Computed values

Within DFT-HSE06, CuSi (#221) is found to have a density of states within about 0.2 eV of the Fermi level of 0.310 states/eV per atom and a mean Fermi velocity of 14.39 10⁵ m/s.
Within HISS+SOC, Pt2MgGa (#123) (on the lattice of Pt2AgGa) is found to have a density of states within about 0.2 eV of the Fermi level of 0.179 states/eV per atom and a mean Fermi velocity of 10.47 10⁵ m/s.
Within SCAN, Mn2CrSn (#216) is found to have a density of states within about 0.2 eV of the Fermi level of 1.131 states/eV per atom, a mean Fermi velocity of 2.900 10⁵ m/s, a spin polarisation near the Fermi level of -55.66 % and a largest spin moment on one atom of 3.959 μB.
Within DFT-HSE06, diplatinum silicide (Pt2Si) (#139) (+2.4% biaxial strain in the (100) plane) is found to have a density of states within about 0.2 eV of the Fermi level of 0.199 states/eV per atom, a mean Fermi velocity of 13.18 10⁵ m/s, an energy relative to the unstrained cell of 12.14 meV/atom and a mean in-plane stress, positive in tension of 4.439 GPa.